DFT results

We ran HSE06+D3(BJ) on a neutral Se-on-S antisite (next to 3 Ti) in TiSnSSe3 (P3m1) (36-atom cell, from the pure elements) (remark: doubtful: it includes the strain energy of another functional's geometry) and found that its defect formation energy is 0.31 eV.
We ran HSE on the (110) face of Ba2Se3 (I4_1md) (12.8 Å slab) and found that its ionization potential is 5.18 eV.
When the (100) face of La2AgSn2 (P4/mbm) (7.6 Å slab) is calculated with HSE (remark: doubtful: it includes the strain energy of another functional's geometry), the surface energy is 0.92 J/m².
We ran r²SCAN on the (11-20) face of ordered In0.25Al0.75P0.5Sb0.5 (R3m) (10.5 Å slab) and found that its surface energy is 0.62 J/m².
When the (100) face of PtNi3Al4 (I4/mmm) (6.2 Å slab) is calculated with GGA-PBEsol (remark: doubtful), the density of states within about 0.2 eV of the Fermi level is 0.443 states/eV per atom.
We ran r²SCAN on I incorporated on the Te sublattice (I_Te) in ordered YTe0.5Se0.5 (P4mm) (on 1 of 8 sublattice sites) and found that its substitution energy is 1.21 eV.
When the (100) face of CaIrGa3 (I4mm) (6.3 Å slab) is calculated with PET-MAD-S 1.6 (machine-learned potential) (remark: doubtful: the cell's symmetry or starting geometry may have kept it from a lower structure), the surface energy is 1.06 J/m².
We ran r²SCAN on a neutral Te vacancy (V_Te) in TiTe (P4/nmm) (32-atom supercell) and found that its density of states within about 0.4 eV of the Fermi level is 0.713 states/eV per atom.